{"formula": "In5P2Sb3", "sg": "Imm2", "xc": "DFT-LDA", "remark": "doubtful: it includes the strain energy of another functional's geometry", "formation energy [eV/atom]": -0.11}